DFT results

## Li2CdSnS4 (Pmn21)
r²SCAN+rVV10 results
ΔEQ(¹¹⁹Sn): 0.04 mm/s

## Li2Sn2S3 (C2/m)
r²SCAN+rVV10 results
ΔEQ(¹¹⁹Sn): 1.17 mm/s